First-principles data

Cl on O's site in amorphous InGaZnO4 of low density (4.75 g/cm³), at an O site originally bonded to Ga at 1.82 Å, In at 2.06 Å, In at 2.11 Å by HSE06 (relaxed in HSE06) (remark: a learned potential made the glass; not checked against measurements; one site in one model; a lower form of another sort isn't counted) → Fermi level, counted upwards from the conduction band minimum, at which the ion takes two electrons and parts into a neutral O vacancy and a distant ion (charge +1) -0.44 eV